Computed values

According to band alignment (HSE06, as a correction to r2SCAN), the ordered LaGa0.125Al0.875O3 (11-20) surface (R-3) (against: InP) (remark: about 1.0 eV less on a face of like energy) has a barrier for holes from InP by HSE06 of 1.92 eV and a limiting barrier from InP by HSE06 at the most stable face of 1.92 eV. At the band alignment (HSE06, as a correction to r2SCAN+rVV10) level, the CaSn4Te5 (110) surface (I4/mmm) (against: InP) (remark: about 0.8 eV more on a face of like energy) shows a barrier for holes from InP by HSE06 of -1.52 eV and a limiting barrier from InP by HSE06 of -1.52 eV. At the band alignment (HSE06, as a correction to r2SCAN) level, the Ba3O9TiWZn (11-20) surface (P3m1) (against: InP) (remark: about 1.4 eV less on a face of like energy) shows a barrier for holes from InP by HSE06 of 1.44 eV and a limiting barrier from InP by HSE06 at the most stable face of 1.44 eV.